Calculated properties

Calculations on the (111) surface plane of thallous chloroplatinate [Fm-3m] (t_film = 22.4 Å) with HSE12s yield a CBM depth below vacuum of 4.62 eV. With r2SCAN, we obtain for the (110) surface plane of CoPd₂K₂S₄ [Fmmm] (t_film = 5.3 Å) a mean NN distance of 2.440 Å, an extent of the slab's atomic coordinates along the surface normal of 5.951 Å and a smallest interatomic separation of 2.230 Å. Calculations on the (100) surface plane of Ga₃NiBa [I4mm] (t_film = 4.4 Å) with r2SCAN+rVV10 yield a work function Φ of 3.08 eV. Calculations on the (0001) surface plane of NiCo₂Nb [R-3m] (t_film = 6.2 Å) with r2SCAN yield a surface energy of 2.78 J/m².